DFT results

α-alumina in R$\bar{3}$c, Ca on the Al site neighboring Zr on the Al site, charge -1, spin 1/2, about C3 symmetry, nucleus: O with 3 Al at 1.82 to 1.97 Å and 1 Zr at 2.08 Å, 2.08 Å from the atom with the most spin, mean of 3 alike
functional: HSE
smallest-magnitude principal value of the ¹⁷O hyperfine tensor: 3.52 MHz
¹⁷O HFC principal value A$_{ii}$ (second largest in magnitude): 3.84 MHz
largest-magnitude principal value of the ¹⁷O hyperfine tensor: -5.02 MHz
core-polarisation term of the isotropic ¹⁷O HFCC: 1.31 MHz

monoclinic hafnium oxide, Lu on the Hf site, charge +1, spin 1, about C1 symmetry, nucleus: O with 3 Hf at 2.05 to 2.17 Å, 3.86 Å from the atom with the most spin
functional: HSE
remark: a lower, rearranged state exists
smallest-magnitude principal value of the ¹⁷O hyperfine tensor: 1.21 MHz
¹⁷O HFC principal value A$_{ii}$ (second largest in magnitude): 1.58 MHz
largest-magnitude principal value of the ¹⁷O hyperfine tensor: -30.9 MHz
core-polarisation term of the isotropic ¹⁷O HFCC: 9.13 MHz

beta-Ga2O3 in C2/m, C on O's site next to Ti on Ga's site, charge 0, spin 1/2, on the Ga site with 6 O at a mean 2.00 Å and the O site with 3 Ga at a mean 1.87 Å, about Cs symmetry, nucleus: O with 2 Ga at 1.85 to 2.00 Å and 1 Ti at 1.92 Å, 2.89 Å from the atom with the most spin, mean of 2 alike
functional: HSE
remark: this charge is never the stable one
smallest-magnitude principal value of the ¹⁷O hyperfine tensor: 1.89 MHz
¹⁷O HFC principal value A$_{ii}$ (second largest in magnitude): 2.10 MHz
largest-magnitude principal value of the ¹⁷O hyperfine tensor: -8.33 MHz
core-polarisation term of the isotropic ¹⁷O HFCC: 2.47 MHz

HfZrO$_4$ (HZO) in Pc, Al on the Zr site neighboring Y on the Zr site, polar orthorhombic phase, Hf and Zr in alternate (001) planes, charge -1, spin 1/2, about C1 symmetry, nucleus: O with 1 Hf at 2.05 Å, 1 Zr at 2.12 Å and 1 Y at 2.14 Å, 2.93 Å from the atom with the most spin
functional: HSE
remark: this charge is never the stable one
smallest-magnitude principal value of the ¹⁷O hyperfine tensor: -0.20 MHz
¹⁷O HFC principal value A$_{ii}$ (second largest in magnitude): -0.32 MHz
largest-magnitude principal value of the ¹⁷O hyperfine tensor: -11.4 MHz
core-polarisation term of the isotropic ¹⁷O HFCC: 2.92 MHz